First-principles data

| Formula | Symmetry | Case | Functional | Remark | Result |
|---|---|---|---|---|---|
| Fe2Ga3La3 | C2/m | - | r2SCAN meta-GGA | - | Curie temperature 396 K; mean field temperature 700 K; Curie Weiss temperature 700 K; magnon bandwidth 456 meV; spin wave stiffness 609 meV Å²; exchange stiffness 4.7 pJ/m |
| AsAuSi | C2 | - | r2SCAN meta-GGA | - | field gradient Vzz (Au) 48.6 ×10²¹ V/m²; field gradient's asymmetry (Au) 0.15; quadrupole coupling size (Au) 643 MHz; highest NQR line (Au) 323 MHz |
| tetragonal strontium peroxide (001) covered by cubic copper tantalum selenide (100) | - | - | r²SCAN+rVV10 | - | work of separation 0.37 J/m² |
| CuGeS7Y3 | P6_3 | - | r²SCAN + spin-orbit coupling | - | undoped conductivity over relaxation time (a, 900 K) 1.2e-05 ×10¹⁸ per Ω m s; undoped conductivity over relaxation time (c, 900 K) 2.6e-05 ×10¹⁸ per Ω m s |
| Ge4IrPt | I4_1/amd | 193Ir Mössbauer resonance | r2SCAN meta-GGA | - | quadrupole splitting (Ir) -0.13 mm/s; field gradient Vzz (Ir) -0.81 ×10²¹ V/m²; field gradient's asymmetry (Ir) 0.00 |
| L-antimony(III) oxyfluoride | - | - | r²SCAN+rVV10 and r²SCAN | - | electron polaron mass 1.9 m_e; hole polaron mass 3.2 m_e |
| CoIr3Ti4 | I4/mmm | - | r²SCAN + spin-orbit coupling | - | magnetic anisotropy constant 0.028 MJ/m³; magnetic anisotropy energy 0.020 meV per magnetic atom |
| NpSe4Tl2Tm | P2/m | - | r²SCAN+rVV10 shifted to the HSE06 gap | 4f levels left out | onset of direct absorption at 10 per μm 2.52 eV |
| O12Os2Y5 | C2/m | - | r²SCAN shifted to the HSE06 gap | - | refractive index at 589 nm 1.53; direct absorption at 589 nm 21 per μm |
| La7Pd2Zn | P4/mbm | - | r2SCAN meta-GGA | - | resistivity times mean free path along worst axis 37.3 ×10⁻¹⁶ Ω m² |
| IrNbNiRh | Pmmm | - | r2SCAN meta-GGA | - | field gradient's asymmetry (Ni) 0.62 |
| Bi2CaO5 | Cmcm | - | HSE06 + spin-orbit coupling | - | undoped Seebeck coefficient (a, 300 K) -1 μV/K; undoped Seebeck coefficient (a, 600 K) -3 μV/K; undoped Seebeck coefficient (a, 900 K) -5 μV/K |
| CrCo | Pm-3m | - | r2SCAN meta-GGA | - | volume 11.4 Å³ per atom |
| Au2Ba2In | P4/mbm | - | r2SCAN meta-GGA | - | field gradient's asymmetry (Ba) 0.13; field gradient Vzz (Au) 26.4 ×10²¹ V/m²; field gradient's asymmetry (Au) 0.39 |
| Sr2Au | Pnnm | - | r2SCAN meta-GGA | - | field gradient Vzz (Au) -3.58 ×10²¹ V/m²; field gradient's asymmetry (Au) 0.06 |
| Br10PdY6 | P-1 | - | r²SCAN + spin-orbit coupling | The undoped crystal's own electrons and holes change the coefficient by 10 μV/K or more up to 10¹⁹ per cm³ at 600 K and up to 10²⁰ at 900 K, and the second set's often at heavier doping and lower temperature too. Those values, of which some even have their sign reversed, hang on the gap, and on giving electrons and holes the same relaxation time. r2SCAN usually makes a gap too narrow. HSE06 gives these bands a gap of 0.72 eV | undoped Seebeck coefficient (second, 300 K) -169 μV/K |
| RhIrAl2 | P4/mmm | - | r2SCAN meta-GGA | - | field gradient Vzz (Ir) 2.90 ×10²¹ V/m²; field gradient's asymmetry (Ir) 0.00; quadrupole coupling size (Ir) 57.3 MHz; highest NQR line (Ir) 28.6 MHz |
| AuCoTi3 | Cmcm | - | r2SCAN meta-GGA | - | quadrupole coupling size (Au) 191 MHz; highest NQR line (Au) 96.6 MHz |
| KNa2HgF8 | P2/m | - | r²SCAN shifted to the HSE06 gap | - | refractive index at long wavelengths 1.69; electronic permittivity 2.86; refractive index at 589 nm 1.81; birefringence at long wavelengths 0.203; birefringence at 589 nm 0.278; onset of direct absorption at 1 per μm 2.66 eV |
| ZrAl8C7 | R-3m | - | r²SCAN + spin-orbit coupling | The undoped crystal's own electrons and holes change the coefficient by 10 μV/K or more up to 10²⁰ per cm³ at 300 K, up to 10²¹ at 600 K and up to 10²¹ at 900 K, and the second set's often at heavier doping and lower temperature too. Those values, of which some even have their sign reversed, hang on the overlap, and on giving electrons and holes the same relaxation time. r2SCAN can close a real gap. HSE06 gives these bands a gap of 0.30 eV | undoped Seebeck coefficient (c, 300 K) 65 μV/K; undoped Seebeck coefficient (c, 600 K) 121 μV/K; undoped Seebeck coefficient (c, 900 K) 188 μV/K |
| antimony sulfate (Sb2(SO4)3) | P2_1/c | Cu in an interstitial position (Cu_i) | r²SCAN with HSE06 band edges | - | transition level above valence band (+3/+2) 0.49 eV |
| Au2Mg3Pd3 | Pmmm | - | r2SCAN meta-GGA | - | field gradient Vzz (Au) 12.6 ×10²¹ V/m²; field gradient's asymmetry (Au) 0.89; quadrupole coupling size (Au) 167 MHz; highest NQR line (Au) 93.7 MHz |
| AlCo3Si5 | C2/c | - | r2SCAN meta-GGA | - | lowest plasmon 19.86 eV |
| iron trigallide (FeGa3) | P4_2/mnm | - | r2SCAN meta-GGA | - | hole polaron mass 1.7 m_e |